DFT results

| formula | symmetry | case | functional | remark | surface energy [J/m²] |
|---|---|---|---|---|---|
| Li-Mg compound Li5Mg | P-62m, #189 | (10-10) surface plane, 13.7 Å film | GGA-PBEsol | - | 0.6 |
| ordered W0.5Mo0.5 | C2/m, #12 | (100) surface plane, 4.4 Å film | r2SCAN+SOC | doubtful: it includes the strain energy of another functional's geometry | 3.1 |
| ordered Zr0.5Ti0.5O2 | Pmma, #51 | (100) surface plane, 5.8 Å film | r²SCAN | - | 0.9 |
| hcp Ru | P63/mmc, #194 | (0001) surface plane, 10.6 Å film | r²SCAN | doubtful: it includes the strain energy of another functional's geometry | 2.8 |